{"formula": "gas-phase dissociative electron attachment e⁻ + Sn(vinyl)2 → Sn(vinyl)⁻ + C2H3", "xc": "r²SCAN-D4//ωB97X-D3(BJ)", "remark": "not checked against measurements", "thermochemical reaction threshold ΔE(0 K) [eV]": 1.36}
{"formula": "m-Hf0.5Zr0.5O2 (space group P21/c) with substitutional Al at 6.25% and Ge at 3.12% of cation sites plus charge-compensating vacancies at 1.56% of O sites", "case": "no applied stress, one SQS realization with cell contents Zr15Hf14Al2GeO63", "xc": "hybrid DFT (HSE06)", "remark": "not checked against measurements", "calculated E_gap (counting any defect levels) [eV]": 5.25}
{"formula": "iodine adatom on the HfSi (210) facet terminated by Si (axis convention b < c < a)", "xc": "optB88-vdW//rev-vdW-DF2", "remark": "the same calculation in rev-vdW-DF2 missed its lab check", "surface binding energy of the adsorbate, Eb (negative if bound) [eV]": -2.98, "formation energy relative to HI(g) and H2(g) [eV]": -1.90}
{"formula": "InGaZnO4", "sg": "P2/m", "case": "Al on Zn's site next to interstitial O, Ga and Zn ordered in rows, charge 0, spin 1/2, about C1 symmetry, nucleus: Ga with 4 O at 1.82 to 1.91 Å, 3.43 Å from the atom with the most spin", "xc": "DD-PBE0 on HSE06 geometries", "remark": "this charge is never the stable one", "⁶⁹Ga quadrupolar coupling constant CQ [MHz]": -31.9, "spin density integrated over the atom's Voronoi cell [electrons]": -0.001}
{"formula": "wurtzite Al0.75Sc0.25N with La on 8.33% of the cation sites", "case": "(0001) film at -1% biaxial strain, one quasi-random Al32Sc12La4N48 cell, lowest unconstrained path found for polarization reversal in 48 formula units", "xc": "DFT (PBEsol)", "remark": "not checked against measurements", "polarisation switching barrier [meV per formula unit]": 55.8}
{"formula": "polar orthorhombic (Pca21) Hf0.5Zr0.5O2 with Al on 6.25% of the cation sites and compensating vacancies on 1.56% of the O sites", "case": "uniform switching through the tetragonal structure, (001) film, ε_biax = 0%, one quasirandom Hf15Zr15Al2O63 cell", "xc": "HSE06 on r²SCAN+rVV10 geometries", "remark": "the tetragonal structure is distorted", "calculated E_gap (at the transition state) [eV]": 5.20}
{"formula": "monoclinic hafnium oxide", "sg": "P2_1/c", "case": "nitrogen-nitrogen pair (N_O–N_O), net charge +1, oxygen site of coordination number 3, defect symmetry C1", "xc": "HSE06 at r²SCAN's lattice", "N-N bond distance at the defect site [Å]": 1.360}
{"formula": "elementary step *HI → *H + *I on Mo(110)", "xc": "harmonic transition-state theory on r²SCAN+rVV10//rev-vdW-DF2", "remark": "the same calculation in rev-vdW-DF2 missed its lab check on barriers; the saddle is mainly another motion than the bond's breaking", "log10(k1/s⁻¹), forward step, T = 200 °C": 12.4, "log10(k1/s⁻¹), forward step, T = 300 °C": 12.4, "log10(k1/s⁻¹), forward step, T = 400 °C": 12.4, "log10 of the backward rate constant in site⁻¹ s⁻¹ at 300 °C and unit coverages": -10.3, "log10 γ at 300 °C, γ = reaction probability per gas-surface collision": 0.0}